[r2SCAN] Mn3GeN (I4/mcm), transition: Curie: energy of the spin-disordered state relative to the magnetically ordered state = 111 meV per spin, fraction of the local moment magnitude retained in the spin-disordered state = 99 %, change in pressure from ordered to disordered local moments = 1.0 GPa